Simulation summary

Task: estimate the HSE06 on r2SCAN geometries result for an In atom (bonded to 6 O; 3.58 Å from the defect) at interstitial H (charge +1; as a hydroxyl; nearest metals Zn at 2.4 Å, In at 2.6 Å, Ga at 2.6 Å, In at 2.8 Å and In at 2.9 Å) in InGaZnO₄ (amorphous, quench rate = 270 K/ps) (remark: such values missed their lab check, which had only other elements; a learned potential made the glass).
Answer: quadrupole coupling constant C_Q of ¹¹⁵In -97 MHz